Computed values

Within r2SCAN+rVV10, the WGe<sub>2</sub> (100) surface (I4/mmm) (8.3 Å slab) is found to have a work function of 4.92 eV.

Within PBEsol, the ordered Mg<sub>0.5</sub>Zn<sub>0.5</sub>Se (110) surface (P4/mmm) (10.9 Å slab) (remark: doubtful: the k-mesh, or the interpolation on it, may be too coarse) is found to have a work function of 5.19 eV.

Within PBE, the HfZrCN (11-20) surface (P3m1) (8.0 Å slab) is found to have a work function of 3.45 eV.

the Ta<sub>4</sub>WC<sub>5</sub> (010) surface (Immm) (6.6 Å slab) was studied in PBEsol, where its work function equals 3.64 eV.

the SrRuO<sub>3</sub> (001) surface (Pnma) (11.1 Å slab) was studied in PBE+rVV10L, where its work function equals 4.49 eV. Measurements on SrRuO3 (Pnma) find a work function of 5.3 eV (approximate value).

Within LDA, the Hf<sub>2</sub>ZrC<sub>3</sub> (001) surface (Immm) (9.8 Å slab) is found to have a work function of 3.78 eV.

Within LDA, the ordered PtGe<sub>0.5</sub>Si<sub>0.5</sub> (010) surface (Pmc2<sub>1</sub>) (18.0 Å slab) is found to have a work function of 4.94 eV.

the ordered Ta<sub>0.5</sub>Nb<sub>0.5</sub>N (11-20) surface (P-6m2) (5.8 Å slab) was studied in LDA, where its work function equals 4.44 eV.